Simulation summary

1. Ir in No. 139, substitutional Sc impurity (ScIr), substitution level 1/36: r²SCAN-L (remark: doubtful: it includes the strain energy of another functional's geometry) ΔE_sub -2.42 eV
2. Y₄ZnC₂Bi in No. 187: DFT-LDA DOS within ~0.2 eV of EF 0.765 states/eV per atom
3. MoRhP(010) surface in No. 62, 3.9 Å slab: HSE06 hybrid DFT work function 4.44 eV
4. ordered GeS₀.₁₂₅Se₀.₇₅Te₀.₁₂₅ in No. 1, neutral Se vacancy defect (VSe) (site 1 of 6), 32-atom supercell, elemental reference states: HSE06 hybrid DFT (remark: doubtful: it includes the strain energy of another functional's geometry) E_f 1.73 eV
5. ZrNiGe in P4/nmm, As substituting for Ge, 1 in 8: r2SCAN meta-GGA ΔE_sub -0.63 eV
6. MgCuP in P63mc, (10-10) surface, 13.7 Å film: MS0 (remark: doubtful: it includes the strain energy of another functional's geometry) surface energy per unit area 1.22 J m-2
7. Ti₄MoC₄ in No. 87: r²SCAN+SOC (remark: doubtful: it includes the strain energy of another functional's geometry) formation enthalpy -0.86 eV per atom
8. ordered Ga₀.₅Al₀.₅As₀.₇₅Sb₀.₂₅ in No. 8, Ge-for-Sb substitution (GeSb) (site 2 of 2), substitution level 1/6: r2SCAN meta-GGA ΔE_sub 0.40 eV
9. Ta₄Co₅(100) surface in No. 139, 16.0 Å slab: WC calculated bandgap 0.00 eV
10. Li2AgBiCl6 in R3, neutral Cl vacancy (site 1 of 2), 30-atom cell: HSE06 hybrid DFT calculated largest spacing between adjacent energy levels near the Fermi level 1.685 eV, calculated HOMO-LUMO gap 1.685 eV, net spin magnetic moment per cell 1 μB, highest spin magnetic moment among all atomic sites 0.367 μB
11. Rb₂PdO₂ in No. 36, Ba-for-Rb substitution (BaRb) (4-fold site), substitution level 1/12: MGGAC net spin magnetic moment per cell 1.002 μB, highest spin magnetic moment among all atomic sites 0.407 μB
12. TaV₂W₂Si₁₀ in No. 139, Mo-for-W substitution (Mo(W)), 12.5% Mo doping: r2SCAN meta-GGA DOS within ~0.4 eV of EF 0.267 states/eV per atom
13. In₅Al₂NP₆ in No. 1, C-for-P substitution (CP) (site 3 of 6), substitution level 1/12: HSE06 hybrid DFT (remark: doubtful) ΔE_sub 3.35 eV
14. RbH₂OF in No. 62, Cl-for-F substitution (ClF), substitution level 1/8: r²SCAN+D3(BJ)-ATM ΔE_sub 1.90 eV
15. Fe₃ZnAl₄ in No. 123, neutral C in an interstitial position (Cᵢ), 32 atoms per supercell: PBEsol+DMFT highest long-lived on-site d-electron moment in the paramagnetic (PM) phase 0.959 μB, largest instantaneous d-electron local moment 1.853 μB
16. CaZnSO in No. 25: r²SCAN+rVV10 (remark: doubtful: it includes the strain energy of another functional's geometry) excess enthalpy over a mechanical mixture of Pmmn CaZnO₂ and Pmmn CaZnS₂ 224.4 meV/atom
17. ordered CsFe₂Sb₀.₅P₁.₅ in No. 38: HISS DOS within ~0.4 eV of EF 0.340 states/eV per atom
18. Co₂AlSi₂ in No. 164, Mo-for-Al substitution (MoAl), substitution level 1/6: r2SCAN meta-GGA ΔE_sub 2.19 eV
19. LaYTa2O8 in C2: vdW-DF-cx (remark: doubtful) electron effective mass 1.34 m₀
20. VPtSe₄ in No. 12, 2D sheet, 1 ML: rVV10 magnetic moment per atom 0.16 μB/atom
21. Co₂Pt₃Ni₄ in No. 12: r²SCAN+rVV10 magnetic moment per atom 0.93 μB/atom
22. Nb₅Se₄ in No. 87, Co-for-Nb substitution (CoNb) (12-fold site), substitution level 1/15: r2SCAN meta-GGA a-axis lattice constant 9.910 Å, c-axis length 3.427 Å, mean dopant–neighbour distance over the 12 closest atoms 2.838 Å, per-atom volume change ΔV/V0 -1.332 %
23. Mg₅ZnO₆ in No. 164, Hg-for-Zn substitution (HgZn), substitution level 1/4: r²SCAN+D3(BJ)-ATM ΔE_sub 4.02 eV
24. K₂NaIrH₆(110) surface in No. 225, 11.3 Å slab: HSE06 hybrid DFT electron affinity χ 1.76 eV
25. AgCuAl₂Te₄ in No. 121: GGA-PBEsol (remark: doubtful) low-frequency dielectric constant 11.8
26. La₂Au₄AgGa₃ in No. 21, Sn-for-Ga substitution (SnGa) (4-fold site), substitution level 1/9: MS0 DOS within ~0.4 eV of EF 0.529 states/eV per atom
27. WMn₄Ru in No. 216, Ti-for-W substitution (TiW), substitution level 1/4: r2SCAN meta-GGA a-axis lattice constant 6.574 Å, mean dopant–neighbour distance over the 16 closest atoms 2.767 Å, per-atom volume change ΔV/V0 0.183 %
28. Sc₄RhZnGa₂ in No. 166, neutral Ga-on-Zn antisite (GaZn), 32-atom supercell, elemental reference states: vdW-DF2 (remark: doubtful: it includes the strain energy of another functional's geometry) E_f -0.02 eV
29. Sc5Si3 in P63/mcm, Hf substituting for Sc (8-fold site), 1 in 30: r2SCAN meta-GGA ΔE_sub 0.26 eV
30. 4Hb-TaSe₂, Ga-for-Ta substitution (GaTa) (site 2 of 2), substitution level 1/12: r²SCAN+rVV10 ΔE_sub 3.18 eV
31. Ca4AuSnN2 in Amm2, (010) surface, 5.2 Å film: HSE06 hybrid DFT calculated bandgap 0.00 eV
32. In₂CrAlO₆ in No. 146, F-for-O substitution (FO) (site 2 of 2), 16.7% F doping: HISS calculated HOMO-LUMO gap 2.434 eV, net spin magnetic moment per cell 4 μB, highest spin magnetic moment among all atomic sites 3.313 μB